Calculated properties

crystal & system & method & remark & result \\
\hline
homogeneous gas-phase protolytic reaction between SiH3N(CH3)2 and (CH3)2NNH2 producing SiH3NHN(CH3)2 and HN(CH3)2 & - & r2SCAN-D4//ωB97X-D3(BJ) & the same calculation in ωB97M-V missed its lab check on activation energies & enthalpy of the singlet transition state relative to the separated reactants at 298 K 77.4 kJ mol⁻¹ \\
bimolecular gas-phase abstraction step GeH3 + ZrCl4 → GeH3Cl + ZrCl3 & - & PW6B95-D3(BJ)//ωB97X-D3(BJ) & the same calculation in ωB97M-V missed its lab check on activation energies; the saddle lies below the separated products & Δ‡H at 298 K (doublet PES, referenced to separated reactants) 38.6 kJ mol⁻¹ \\
homogeneous gas-phase protolytic reaction between Mo(CH3O)Cl3 and CH3OH producing Mo(CH3O)2Cl2 and HCl & - & ωB97M-V//ωB97X-D3(BJ) & this method missed its lab check on activation energies; the saddle lies below the separated products & 298 K activation enthalpy for the triplet channel measured from the separated-reactant asymptote -18.3 kJ mol⁻¹ \\
the gas-phase abstraction Al(CH3)2Cl + Br → Al(CH2)(CH3)Cl + HBr & - & PW6B95-D3(BJ)//ωB97X-D3(BJ) & the same calculation in ωB97M-V missed its lab check on activation energies; the saddle lies below the separated products & Δ‡H at 298 K (doublet PES, referenced to separated reactants) 29.4 kJ mol⁻¹ \\
the gas-phase silylation TaI5 + Si2Cl6 → Ta(SiCl3)I4 + SiCl3I & - & r2SCAN-D4//ωB97X-D3(BJ) & not checked against measurements & enthalpy of the singlet transition state relative to the separated reactants at 298 K 191.3 kJ mol⁻¹ \\
gas-phase abstraction Cu(P(CH3)3)(acac) + OH → Cu(CH3C(O)CHC(CH2)O)(P(CH3)3) + H2O & acac: acetylacetonate & r2SCAN-D4//ωB97X-D3(BJ) & the same calculation in ωB97M-V missed its lab check on activation energies & Δ‡H at 298 K (doublet PES, referenced to separated reactants) -37.9 kJ mol⁻¹ \\
the gas-phase protolysis WCl2F3 + HF → WClF4 + HCl & - & PW6B95-D3(BJ)//ωB97X-D3(BJ) & the same calculation in ωB97M-V missed its lab check on activation energies; the saddle lies below the separated products; strong spin-orbit coupling is left out & Δ‡H at 298 K (doublet PES, referenced to separated reactants) -16.7 kJ mol⁻¹ \\
homogeneous gas-phase protolytic reaction between Al(CH3)2Cl and CH3CH2OH producing Al(CH3CH2O)(CH3)Cl and CH4 & - & PW6B95-D3(BJ)//ωB97X-D3(BJ) & the same calculation in ωB97M-V missed its lab check on activation energies & enthalpy of the singlet transition state relative to the separated reactants at 298 K -25.1 kJ mol⁻¹ \\
gas-phase insertion pathway from SiCl4 + SiHCl to SiHCl2SiCl3 & - & ωB97M-V//ωB97X-D3(BJ) & this method missed its lab check on activation energies & enthalpy of the singlet transition state relative to the separated reactants at 298 K 18.9 kJ mol⁻¹ \\
gas-phase oxidative addition Pt(acac)2 + CH3OH → PtH(CH3O)(acac)2 & acac: acetylacetonate & PBE0-D3(BJ)//ωB97X-D3(BJ) & the same calculation in ωB97M-V missed its lab check on activation energies & enthalpy of the singlet transition state relative to the separated reactants at 298 K 189.3 kJ mol⁻¹ \\
the gas-phase protolysis SiHF2CH3 + HF → SiHF3 + CH4 & - & CCSD(T)//ωB97X-D3(BJ) & the same calculation in ωB97M-V missed its lab check on activation energies & enthalpy of the singlet transition state relative to the separated reactants at 298 K 142.6 kJ mol⁻¹ \\
exchange reaction ZnCl2(g) + SiH2I2(g) → ZnClI(g) + SiH2ClI(g) & - & PW6B95-D3(BJ)//ωB97X-D3(BJ) & not checked against measurements & enthalpy of the singlet transition state relative to the separated reactants at 298 K 28.2 kJ mol⁻¹ \\
bimolecular gas-phase abstraction step NH2 + Ti(CH3)Cl3 → NH3 + Ti(CH2)Cl3 & - & PW6B95-D3(BJ)//ωB97X-D3(BJ) & the same calculation in ωB97M-V missed its lab check on activation energies & Δ‡H at 298 K (doublet PES, referenced to separated reactants) 18.0 kJ mol⁻¹ \\
homogeneous gas-phase protolytic reaction between SiCl(CH3)(OH)2 and H2O producing SiCl(OH)3 and CH4 & - & r2SCAN-D4//ωB97X-D3(BJ) & the same calculation in ωB97M-V missed its lab check on activation energies; a lower saddle may exist & enthalpy of the singlet transition state relative to the separated reactants at 298 K 135.6 kJ mol⁻¹ \\
gas-phase ligand exchange MoH2(EtCp)2 + SiH3N(CH3)2 → MoH(N(CH3)2)(EtCp)2 + SiH4 & - & PBE0-D3(BJ)//ωB97X-D3(BJ) & not checked against measurements; part of the path wasn't followed, so the barrier may be higher & enthalpy of the singlet transition state relative to the separated reactants at 298 K 205.5 kJ mol⁻¹ \\
exchange reaction GeH3CH3(g) + Al(CH3)3(g) → GeH2(CH3)2(g) + AlH(CH3)2(g) & - & PW6B95-D3(BJ)//ωB97X-D3(BJ) & not checked against measurements & enthalpy of the singlet transition state relative to the separated reactants at 298 K 94.3 kJ mol⁻¹ \\
gas-phase abstraction Ru(chd)(CO)3 + O → Ru(cyclo[CH2CHCHCHCHCH])(CO)3 + OH & chd: 1,3-cyclohexadiene & ωB97M-V//ωB97X-D3(BJ) & this method missed its lab check on activation energies; the saddle lies below the separated products; a far lower saddle may exist & 298 K activation enthalpy for the triplet channel measured from the separated-reactant asymptote -78.5 kJ mol⁻¹ \\
the gas-phase abstraction W(CH3)6 + NH2 → W(CH2)(CH3)5 + NH3 & - & ωB97M-V//ωB97X-D3(BJ) & this method missed its lab check on activation energies & Δ‡H at 298 K (doublet PES, referenced to separated reactants) 17.4 kJ mol⁻¹ \\
homogeneous gas-phase ligand-transfer reaction WOF4 + SiH3N(CH3)2 → WO(N(CH3)2)F3 + SiH3F & - & PBE0-D3(BJ)//ωB97X-D3(BJ) (ωB97X-V for some structures) & not checked against measurements & enthalpy of the singlet transition state relative to the separated reactants at 298 K -20.2 kJ mol⁻¹ \\
gas-phase oxygen transfer Ir(C2H4)(acac) + N2O → IrO(C2H4)(acac) + N2 & acac: acetylacetonate & r2SCAN-D4//ωB97X-D3(BJ) & the same calculation in ωB97M-V missed its lab check on activation energies; strong spin-orbit coupling is left out; a far lower saddle may exist & 298 K activation enthalpy for the triplet channel measured from the separated-reactant asymptote 46.2 kJ mol⁻¹ \\
homogeneous gas-phase protolytic reaction between Sn(CH3)4 and PH3 producing Sn(CH3)3(PH2) and CH4 & - & PW6B95-D3(BJ)//ωB97X-D3(BJ) & the same calculation in ωB97M-V missed its lab check on activation energies & enthalpy of the singlet transition state relative to the separated reactants at 298 K 221.7 kJ mol⁻¹ \\
exchange reaction SiCl(CH3)3(g) + GeH4(g) → SiHCl(CH3)2(g) + GeH3CH3(g) & - & PBE0-D3(BJ)//ωB97X-D3(BJ) & not checked against measurements & enthalpy of the singlet transition state relative to the separated reactants at 298 K 299.2 kJ mol⁻¹ \\
vapor-phase conversion of [Co(tmeda)Cl2] and SiH(CH3)3 into [CoH(tmeda)Cl] and SiCl(CH3)3 via exchange of ligands & tmeda: tetramethylethylenediamine & PW6B95-D3(BJ)//ωB97X-D3(BJ) & not checked against measurements & ΔH‡ for the quartet channel at T = 298 K referenced to the isolated reactants 93.0 kJ mol⁻¹ \\
gas-phase protolysis Pt(CH3)2(cod) + CH3SH → Pt(CH3S)(CH3)(cod) + CH4 & cod: 1,5-cyclooctadiene & r2SCAN-D4//ωB97X-D3(BJ) & the same calculation in ωB97M-V missed its lab check on activation energies & enthalpy of the singlet transition state relative to the separated reactants at 298 K 84.9 kJ mol⁻¹ \\